First-principles data

hexagonal CaO3Pd in P6_3mc was studied in PBEsol (remark: without LO-TO splitting), where its highest zone-center phonon frequency equals 653 cm⁻¹.

tetradymite (Bi2STe2) (-1% strain applied along the [11-20] axis) was studied in LDA (remark: without LO-TO splitting), where its highest zone-center phonon frequency equals 199 cm⁻¹.

Within HSE06, Nb5Zn in P-62m (remark: without LO-TO splitting) is found to have a highest zone-center phonon frequency of 239 cm⁻¹.

SrCuGa in P4/nmm was studied in PBEsol (remark: without LO-TO splitting), where its highest zone-center phonon frequency equals 190 cm⁻¹.